Simulation summary

otherwise hydrogen-covered silicon (001)-(2×1) surface, reaction PCl3(g) → PCl2* + Cl* (dissociative adsorption) at neighbouring atoms of two dimers in one row (bare Si and bare Si), 2.36 nm² slab cell
functional: rev-vdW-DF2//r²SCAN+rVV10
remark: not checked against measurements
precursor-state adsorption energy before reaction (negative = bound): -1.24 eV
overall reaction energy, from the separated reactants to the product: -3.24 eV

amorphous SiO$_2$ with a surface F coverage of 4.1 nm⁻², etch step (*O)3SiF + HCl(g) → (*O)2SiClF + *OH (HCl breaking the Si-O back bond), Si site with initial bond lengths Si-F 1.56 Å and Si-O 1.61, 1.62, 1.64 Å, breaking the 1.64 Å bond, 1.45 nm² cell
functional: HSE06-D3(BJ)//r²SCAN+rVV10 with a ωB97M-V cluster correction
remark: not checked against measurements; one patch of a glass that a learned potential made; one site of one small amorphous model; the surface is metastable, as it has a lower form
adsorption energy of the pre-reaction complex (negative if exothermic): -0.30 eV
energy of the product state with respect to the non-interacting reactants: -0.66 eV

H-terminated Ge(110) (one H per surface Ge atom), etch step (*Ge)(*GeH)2GeH + N2O(g) → (*GeH)2GeH-O-*Ge + N2(g) (N2O inserting O into the Ge-Ge back bond), periodic slab with a lateral area of 1.36 nm²
functional: HSE06-D3(BJ)//r²SCAN+rVV10 with a ωB97M-V cluster correction
remark: not checked against measurements
adsorption energy of the pre-reaction complex (negative if exothermic): -0.13 eV
ΔE (separated reactants → separated products): -2.98 eV
energy of the adsorbed products relative to the separated reactants: -3.07 eV
desorption energy of the gas-phase product: 0.09 eV

InN (10$\bar{1}$0) surface, otherwise clean, reaction GaCl3(g) + NH2* → NH(GaCl2)* + HCl(g) (exchange with a surface group; the two bonds swap partners) at a surface In atom, next to an H-covered N atom, in-plane cell area 1.61 nm²
functional: RPBE//r²SCAN+rVV10
remark: not checked against measurements; the surface rearranged as it relaxed
precursor-state adsorption energy before reaction (negative = bound): -2.02 eV
ΔE$_{rxn}$ from the separated reactants to the separated products: 0.94 eV

β-Si$_3$N$_4$(0001) with 6.0 × 10^14 cm⁻² NH$_2$ and 6.0 × 10^14 cm⁻² NH, etch step (*N)2(*NH)SiF + HF(g) → (*N)(*NH)SiF2 + *NH (HF breaking the Si-N back bond (to *N)), lateral cell area of 1.50 nm²
functional: ωB97M-V//r²SCAN+rVV10 with a CCSD(T) cluster correction
remark: not checked against measurements
adsorption energy of the unreacted molecule (negative = exothermic): -0.64 eV
reaction energy ΔE$_r$ from the isolated reactants to the product: 0.14 eV

(0001) surface of fluorinated α-Al$_2$O$_3$, 10.2 F atoms/nm², ligand transfer F* + AlCl2(CH3) → Cl* + AlFCl(CH3), which hands Cl to a top Al atom (originally bonded to 2 O and 2 F), lateral cell area of 1.37 nm²
functional: r²SCAN+rVV10
remark: not checked against measurements; the starting site has a lower form
adsorption energy of the unreacted molecule (negative = exothermic): -1.67 eV
ΔE$_{rxn}$ (separated reactants → separated products): -0.04 eV
reaction energy before product desorption, relative to the separated reactants: -1.42 eV
product desorption energy: 1.39 eV

hydroxylated wurtzite ZnO(0001) surface with a bridging OH density of 5.6 nm⁻², reaction OH* + phenol → OPh* + H2O (surface group's replacement), 1.08 nm² slab cell
functional: RPBE//r²SCAN+rVV10
remark: not checked against measurements; the polar slab has an unscreened field
precursor-state adsorption energy before reaction (negative = bound): 0.00 eV
ΔE$_{rxn}$ from the separated reactants to the separated products, at the most favourable site found: 0.08 eV